First-principles data

With HISS, we obtain for interstitial O near the interface of SiO2 on Si(001) (1.3 Å into the Si from interface 1, bonded to 2 Si at charge 0) (remark: one site in one model; shallow levels aren't counted; the defect moves or rebonds away from this site) a stable charge across the gap of Si of 0.00 e.